At the DFT-PBE level, a sheet of GdLaBr6 shows a net magnetization of 0.9 μ_B/atom.